Compound	Space group	Method	Remark	Result	expt.
CrMoS2Se2	P3m1, trigonal	rev-vdW-DF2	-	lattice parameter a 3.183 Å; c 12.63 Å	-
ordered Al0.5Ga0.5N	Pca2_1, orthorhombic	PW91	-	calculated band-gap energy 2.92 eV	-
alpha-PbO2-type germanium dioxide	-	RPBE	-	calculated band-gap energy 1.95 eV	GeO2 (rutile, P42/mnm): band gap 4.68 eV
ordered Cd0.2Hg0.8Se0.8Te0.2	Imm2, orthorhombic	PET-MAD-S 1.6+D3(BJ) (machine-learned potential)	without LO-TO splitting	highest optical phonon frequency at Γ 176 cm-1	-